Cd8S4Se3Te in Pm by PBE -> mean nearest-neighbour (NN) distance of cadmium for a coordination number of 4 2.650 Å
Cd2ZnTe3 in Cc, no. 9 by PBEsol -> mean nearest-neighbour (NN) distance of cadmium for a coordination number of 4 2.805 Å